Simulation summary

Compound; Space group; Case; Functional; Theoretical widest gap near the Fermi level [eV]; Theoretical gap between filled and empty levels [eV]; Net spin moment of the cell [μB]; Largest spin moment on one atom [μB]
MoFr2OCl5; I4mm; neutral O vacancy (VO), 36 atoms/cell; HSE; 1.886; 1.886; 6; 2.179